Formula	Space group	Theory	Result
NbIr5	Cmmm	r2SCAN meta-GGA	second-order elastic constant C11 561 GPa; second-order elastic constant C12 244 GPa; second-order elastic constant C13 235 GPa; second-order elastic constant C22 554 GPa; second-order elastic constant C23 228 GPa; second-order elastic constant C33 563 GPa
HfTi2Ni4Sb4	I-42m	r2SCAN meta-GGA	second-order elastic constant C11 220 GPa; second-order elastic constant C12 79.6 GPa; second-order elastic constant C13 78.6 GPa; second-order elastic constant C33 204 GPa; second-order elastic constant C44 67.5 GPa; second-order elastic constant C66 75.0 GPa
ScMg5Pd6	P2/m, monoclinic	r2SCAN meta-GGA	second-order elastic constant C46 1.2 GPa
MnFeRuGa	Cm, monoclinic	r2SCAN meta-GGA	second-order elastic constant C46 -36.0 GPa